Simulation summary

Crystal	Symmetry	System	Method	Remark	Result
aqueous SiF3-OSiH3 + F⁻ reaction (Si–O cleavage, SiO2 cluster model)	-	associative pathway, 6 additional explicit waters, etchant concentration 1 mol/L	PBE0-D3(BJ)/SMD//B3LYP-D4	this method missed its lab check	Gibbs free energy at 25 °C of adduct intermediate Int1 referenced to the infinitely separated reactants -29.4 kJ mol⁻¹; ΔG‡(TS2) with respect to the separated reactants for Si–O bond formation at 25 °C -6.9 kJ mol⁻¹; Gibbs free energy of the second intermediate (adduct) relative to the separated reactants at 25 °C -29.8 kJ mol⁻¹; Gibbs free energy of the third intermediate (adduct) relative to the separated reactants at 25 °C -12.2 kJ mol⁻¹; ΔG(INT4) vs. separated reactants (adduct, 25 °C) -12.1 kJ mol⁻¹; relative Gibbs energy of transition state 5 (Si–O scission, 25 °C, separated reactants = 0) -0.7 kJ mol⁻¹
the transition state for diffusion of F into the Al-terminated γ-TiAl(110) surface	-	indices of the four-atom cell, the most weakly bound atom of an adsorbed layer of 10.2 F atoms/nm² (7 per cell), with the others left on the surface, between its most stable site on the surface and that up to 2.15 Å deep	rev-vdW-DF2	rough, as the saddle is mainly a motion of other atoms	lower of the two F vibrational frequencies perpendicular to the path (host atoms fixed) 248 cm-1; higher frequency of the two F modes orthogonal to the reaction coordinate in a rigid host 423 cm-1
initially bare TiN(100), then modified (N replaced by O: 2.8 per nm²)	-	recoil ejection of TiO from the surface, kick along the outward normal to the group TiO as a whole with ligands that it shared with its neighbours, which has 3 Ti-N, 1 Ti-O and 4 O-Ti bonds to the surface and whose Ti lies 0.22 Å below the highest atom, 0.71 nm² cell at 0 K	DFT-r2SCAN	not checked against measurements	unrelaxed removal energy of neutral TiO (all atoms fixed) 11.79 eV
Ta-site B in amorphous Ta39Al14N47	-	mean of the per-site values	RPBE on r2SCAN geometries	not checked against measurements; a learned potential made the glass; some hops don't start from their lowest state; sites were chosen for an easy hop of the host's atom	energy barrier for hopping into an adjacent Ta vacancy 0.78 eV
the aqueous reaction S(O)2(OH)(OOH) + SiH(GeH3)3 → H2SO4 + SiH(GeH3)2(OGeH3)	-	undissociated molecules at 1 mol/L in pure water, no explicit solvent	r2SCAN-D4/SMD//B3LYP-D4	checked against only a few measurements	free energy of reaction ΔGr (T = 25 °C) -412.4 kJ mol⁻¹
the reaction IrO(MeCp)* → Ir(MeCp)* + O* on Ir(100)	-	-	RPBE//rev-vdW-DF2	this method puts whole depositions too far uphill; an adsorbate's ring lies on the surface, and has nearly left its metal	reaction energy relative to isolated adsorbed species, without coadsorbate interactions -0.85 eV
MgSe2Zn	P-4m2, tetragonal	Hf atom occupying a Mg lattice site, ordered structure, atoms exchanged with the bulk elements	DFT-HSE06	a hybrid suits this metal reservoir poorly; not checked against measurements	formation energy with the Fermi level at midgap 0.99 eV; equilibrium charge state for a mid-gap Fermi level 2 e; formation energy at the VBM for charge state +2 -1.95 eV; formation energy at the VBM for charge state +1 -0.01 eV; formation energy at the VBM for charge state 0 2.83 eV
GeSe in the amorphous state	-	reaction Ge-Ge + CH3OH → Ge-OCH3 + H-Ge of one molecule with one Ge-Ge bond, for a typical Ge–Ge bond of 2.47 Å, with 2 Se and 2 Ge neighbors on the attacked atom and 2 Se and 2 Ge on the leaving atom, whose other bonds make angles of 91°, 102° and 151° with this bond	PBE0-D3(BJ) on r2SCAN+rVV10 geometries	not checked against measurements; a learned potential made the glass	pre-reactive complex energy relative to the separated reactants (free molecule and empty glass) -0.69 eV